r2SCAN run on HgZrO3 [Pnma] finished: volume = 13.1 Å³/atom
r2SCAN run on calcium ferrite-type CaAl2O4 [No. 62] finished: volumetric mass density = 4.00 g/cm^3, formation energy ΔE_cp relative to the most competing phases = 32 meV atom⁻¹, cohesive energy = 6.24 eV/atom; vs observed: CaAl2O4 (P21/c): density 2.98 g/cm³ (printed as relative density)
r2SCAN+rVV10 run on rhombohedral Ac6WO12 [No. 148] finished: vertical energy gap from the conduction band edge to the next band up = 0.20 eV, smallest separation ΔE_min to the next band for near-edge hole states = 0.00 eV, minimum eigenvalue of the hole effective-mass tensor = 4.83 m₀, hole effective mass in the heaviest direction = 9.38 m₀, energy separation between the VBM and the opposite-spin valence band edge = 0.00 eV, vertical energy spacing from the valence band edge to the next band below = 0.13 eV
r2SCAN+U run on monoclinic V2Sb2O7 [No. 14] finished: formation energy from the elements = -1.87 eV/atom